DFT results

HSE06 ΔSCF on r2SCAN+rVV10 geometries gives a surface Zn atom (bonded to 4 O, and to Cl of the adsorbate; 1.1 Å below the adsorbate-free surface's top heavy atom) beside intact adsorbed HfCl4 on (0001) face of wurtzite-structure ZnO after hydroxylation, carrying 5.6 OH bridges per nm² (adsorbate coverage of 0.92 per nm²) (remark: its lab check passed, but had no case like this; the slab has an unscreened polarization field; the slab's own field lowers the top's lines by roughly 0.2 eV against the substrate's; its calibration, in a metal, may not carry over; a bond of the surface opens) an EB(Zn 2p3/2) (adsorbate-free surface E_vac = 0, calibrated to one experimental line) of 1024.46 eV.